Simulation summary

amorphous In-Zn oxide (In:Zn = 1:1), Zn atom (neighbours O at 1.93, 1.97 and 2.20 Å; H at 1.59 Å; nearest metal Zn at 2.78 Å; 1.59 Å from the defect) at an O vacancy with one H 2.2 Å away (charge -1; as H on metal; the missing O was bonded to 2 In and 1 Zn; the metals nearest to the vacant site are In at 1.6 Å, In at 1.8 Å, Zn at 2.3 Å, In at 3.2 Å and In at 3.3 Å) by LAK on r²SCAN geometries (remark: such values missed their lab check; a learned potential made the glass; the structure isn't a minimum in HSE06; it may ionize in a larger cell; metals trap two of the electrons, and in HSE06 such forms are almost never as stable as charge +1) -> ⁶⁷Zn quadrupolar coupling constant C_Q 34.0 MHz, EFG asymmetry parameter η 0.48
amorphous In-Ga-Zn oxide (In:Ga:Zn = 1:2:1), Zn atom (bonded to 4 O; 2.97 Å from the defect) at an O vacancy holding one H (charge -1; as H on metal; the missing O was bonded to 1 In and 2 Ga; nearest metals Ga at 1.9 Å, Ga at 1.9 Å, Zn at 3.0 Å, Ga at 3.1 Å and Ga at 3.2 Å) by DFT-r2SCAN (remark: such values missed their lab check; a learned potential made the glass; it may ionize in a larger cell; metals trap two of the electrons, and in HSE06 such forms are almost never as stable as charge +1; includes a lasting rearrangement of the glass) -> ⁶⁷Zn quadrupolar coupling constant C_Q -27.5 MHz, EFG asymmetry parameter η 0.75